First-principles data

| Formula | Symmetry | System | Functional | Remark | ΔE_sub [eV] |
|---|---|---|---|---|---|
| ordered Sn0.1875Ge0.0625Si0.75 | Cm | Sn-site Ga (Ga(Sn)) (next to 3 Si and 1 Sn), 1 of 9 replaced | HSE06 | doubtful: it includes the strain energy of another functional's geometry | -0.54 |
| TiIr2Al8 | Immm | Ir-site Ru (Ru(Ir)), 1 of 6 replaced | r2SCAN | - | 0.89 |
| Ba2GeSe4 | P21/m | S substituting for Se (site 2 of 3), 1 in 16 | LDA | doubtful: it includes the strain energy of another functional's geometry | -0.28 |
| ordered Sr0.5Ca1.5Zn | P4mm | Zn-site Au (Au(Zn)) (next to 4 Ca and 4 Sr), 1 of 8 replaced | OFR2 | doubtful: it includes the strain energy of another functional's geometry | -1.10 |
| PtAu2Zn | P4/mmm | Au-site In (In(Au)), 1 of 16 replaced | SCAN+rVV10 | doubtful: it includes the strain energy of another functional's geometry | -0.47 |
| CaMg2Au2 | I4/mmm | Mg-site Cd (Cd(Mg)), 1 of 10 replaced | r2SCAN | - | 0.27 |
| WTiC2 | Pmm2 | Zr substituting for Ti, 1 in 8 | OFR2 | doubtful: it includes the strain energy of another functional's geometry | 0.28 |
| Mg7In | Fm-3m | In-site Sn (Sn(In)), 1 of 8 replaced | r2SCAN+SOC | doubtful: it includes the strain energy of another functional's geometry | 0.01 |
| MgSc2Au | P4/mmm | Mg-site Mn (Mn(Mg)), 1 of 8 replaced | PET-OMat-S (machine-learned potential) | - | 0.20 |
| YCu2BiO2Se2 | P4mm | Y-site La (La(Y)), 1 of 4 replaced | r2SCAN | - | -0.04 |
| Cu3BiSe4 | Pmn21 | Cu-site Zn (Zn(Cu)) (site 1 of 2), 1 of 12 replaced | r2SCAN+rVV10 | - | -0.99 |
| Zr3W3Al2C4 | P-3m1 | W-site Mn (Mn(W)) (6-fold site), 1 of 12 replaced | PET-OMat-S (machine-learned potential) | - | 0.82 |
| ordered Sn0.375Ge0.375Si0.25 | Pmm2 | Sn-site Tl (Tl(Sn)) (next to 4 Si), 1 of 12 replaced | r2SCAN | - | 0.87 |
| half-Heusler TiPtGe | F-43m | Lu substituting for Pt, 1 in 8 | r2SCAN | - | 1.95 |
| wurtzite-stannite Cu2HgGeS4 | Pmn21 | Ge-site In (In(Ge)), 1 of 4 replaced | HSE06 | - | 0.37 |
| SrCo2Ga3 | Cmcm | Ni substituting for Co, 1 in 8 | HSE06 | doubtful: it includes the strain energy of another functional's geometry | -1.20 |
| Ta2Ru3Co3 | P-4m2 | Co-site Ir (Ir(Co)) (next to 4 Co, 4 Ru and 4 Ta), 1 of 12 replaced | r2SCAN | - | -0.96 |
| NbMo2ReTe8 | Pmm2 | Te-site As (As(Te)) (site 4 of 4), 1 of 32 replaced | r2SCAN+rVV10 | - | 0.79 |
| NiCu2O4 | Fddd | Ni-site Pd (Pd(Ni)), 1 of 4 replaced | HSE06 | doubtful: it includes the strain energy of another functional's geometry | 2.92 |
| AgZn2GaSe4 | Pm | Cd substituting for Ga, 1 in 4 | PBEsol | - | 0.17 |
| TaIrSi | Pnma | Ta-site W (W(Ta)), 1 of 8 replaced | r2SCAN | - | 1.49 |
| NbNiSi | P4/nmm | Si-site Ga (Ga(Si)), 1 of 8 replaced | r2SCAN+rVV10 | - | 1.16 |
| HfZr4TiN6 | Pm | N-site O (O(N)) (next to 2 Ti and 4 Zr), 1 of 12 replaced | r2SCAN | - | -1.61 |
| Cs2NbSeCl5 | I4mm | Se-site S (S(Se)), 1 of 4 replaced | PBEsol | - | -0.40 |